Calculations on RuFeS4 (P2/m) (+1.5% biaxial strain in the (010) plane, other dimensions held) with SevenNet-l3i5 (machine-learned potential) yield a ΔE vs. the undeformed cell of 6.704 meV/atom and an average in-plane stress (σ<sub>xx</sub> + σ<sub>yy</sub>)/2 (tensile > 0) of 4.654 GPa. Calculations on ordered W<sub>0.25</sub>Mo<sub>0.75</sub>S<sub>1.25</sub>Se<sub>0.75</sub> (Cm) (+1.5% biaxial strain in the (100) plane) with PET-MAD-S 1.6+D3(BJ) (machine-learned potential) yield a ΔE vs. the undeformed cell of 6.668 meV/atom and an average in-plane stress (σ<sub>xx</sub> + σ<sub>yy</sub>)/2 (tensile > 0) of 3.636 GPa.